Simulation summary

Task: estimate the DFT-r2SCAN result for sulfur at an interstitial site (S_i) in RhAl (rhodium aluminide) (No. 221) (in equilibrium with S2 at 1 bar, compound phases excluded) (remark: not checked against measurements; the small cell strains the interstitial, raising its energy).
Answer: common logarithm of the equilibrium S-to-host atom ratio in solid solution at 100 °C -74.2, common logarithm of the equilibrium S-to-host atom ratio in solid solution at 400 °C -43.1 and common logarithm of the equilibrium S-to-host atom ratio in solid solution at 800 °C -28.7

Task: estimate the DFT-HSE06 result for B on Mg's site next to Ga on Mg's site in MgO (Fm-3m) (charge +1, spin 1/2, about Cs symmetry, nucleus: O with 1 Ga at 1.96 Å and 4 Mg at 1.99 to 2.12 Å, 2.76 Å from the atom with the most spin, mean of 2 alike) (remark: this charge is never the stable one).
Answer: l = 1 component of the spin population in the atom's PAW sphere 0.020 electrons